According to HSE06, a Se-on-O substitution in Hf18.18N18.18O45.45Si18.18 glass (mean value for the sites sampled) (remark: this method missed its lab check in oxides; a learned potential made the glass) has a vertical level above valence band (charge +2 to +1) of 3.58 eV, a vertical level below conduction band (charge +2 to +1) of 0.76 eV, a vertical level above valence band (charge +1 to 0) of 2.24 eV and a vertical level below conduction band (charge +1 to 0) of 2.10 eV.